Q: What does r2SCAN+rVV10 give for tricarbonyl(2,3-dimethylbutadiene)ruthenium adsorbed on bare amorphous HfO2 surface (1.19 nm² cell) (remark: one patch of a glass that a learned potential made)?
A: The minimum O(molecule)–Hf(surface) distance is 2.32 Å and the net Bader charge of the adsorbed molecule is 0.01 e.